{"formula": "monoclinic zirconium oxide", "case": "Pd_Zr, charge +2, spin 1, about C1 symmetry, nucleus: Pd with 6 O at 1.94 to 2.10 Å, part of the defect, 1.99 Å from the atom with the most spin", "xc": "PBEsol on HSE06 geometries", "remark": "transition-metal guests' couplings missed their lab check; a lower, rearranged state exists; the orbital term is left out, and may be large", "anisotropic hyperfine parameter b for ¹⁰⁵Pd (A∥ = a + 2b) [MHz]": 5.56}